compound & space group & theory & result \\
\hline
Sn$_3$GeS$_4$ & Pm & r2SCAN+rVV10 & hole density-of-states effective mass 0.94 m_0; valence-band effective DOS at 300 K 2.3e+19 cm^-3; energy separation between the two highest valence bands 0.28 eV \\
LiBiO$_2$ & Ibam & r2SCAN+rVV10 & hole density-of-states effective mass 3.4 m_0; valence-band effective DOS at 300 K 1.5e+20 cm^-3; energy separation between the two highest valence bands 0.20 eV \\
NpS$_2$I$_2$ & C2/m & r2SCAN+rVV10 & hole density-of-states effective mass 3.8 m_0; valence-band effective DOS at 300 K 1.9e+20 cm^-3; E(VB) − E(VB−1) in the spin channel of the valence-band maximum 0.07 eV \\
C$_8$H$_8$Cl$_2$CuN$_4$O$_8$ & C2/c & r2SCAN+rVV10 & hole density-of-states effective mass 10 m_0; valence-band effective DOS at 300 K 8.2e+20 cm^-3; E(VB) − E(VB−1) in the spin channel of the valence-band maximum 0.21 eV \\